Simulation summary

MoScO$_2$ (#166), (11$\bar{2}$0) surface, 9.1 Å thick film by vdW-DF-cx (remark: doubtful: a missing or small moment may come from starting with too little spin, or none) => computed electronic band gap 0.00 eV
PtCoGe$_4$ (#166), (11$\bar{2}$0) surface, 4.1 Å thick film by PBEsol => specific surface energy 1.11 J/m^2